With DFT-HSE06, we obtain for K2BaTa2O7 (#139) (constrained to the K2SrTa2O7 lattice) an electron band mass of 0.44 mₑ.
With DFT-r2SCAN, we obtain for Al7Sb5As2 (#160) (-2% (0001) biaxial strain) a relative change in the (0001) interplanar spacing of 1.046 %.
With optB88-vdW, we obtain for C7H4BrNS (#4) (under 1.5 GPa) a calculated energy gap of 2.44 eV.
With OFR2, we obtain for LaFeIrSi2 (#22) (F222 ordering) (remark: doubtful: it includes the strain energy of another functional's geometry) a ΔE vs. I-4m2 order of -5.594 meV/atom.